Calculated properties

According to r2SCAN, with a core hole, FeAsTe (space group P2$_1$/c) (element: Te) has a mean Te 3d5/2 binding energy with a core hole of 572.68 eV and a range of the Te 3d5/2 binding energies over the sites of 0.00 eV.